Simulation summary

1. amorphous GaZnO_x (Ga/Zn = 1/2), O atom (bonded to 2 Ga and 1 Zn; 3.70 Å from the defect) at an O vacancy holding two H (charge +2; as one H on metal and a hydroxyl; the missing O was bonded to 1 Ga and 3 Zn; nearest metals Zn at 1.7 Å, Zn at 2.0 Å, Zn at 2.9 Å, Ga at 3.0 Å and Zn at 3.1 Å): LAK on r2SCAN geometries (remark: such values missed their lab check; a learned potential made the glass; includes a lasting rearrangement of the glass) ¹⁷O quadrupole coupling C_Q (eQV_zz/h) 4.65 MHz
2. one He atom on free-standing monolayer h-BN with a divacancy: HSE06-D3(BJ) on r2SCAN+rVV10 geometries (remark: r2SCAN+rVV10 missed its lab check on the few such cases measured; partly strain, at r2SCAN+rVV10's lattice constant) energy of the penetration transition state with respect to the free gas 1.50 eV, activation energy for permeation from the physisorbed state 1.51 eV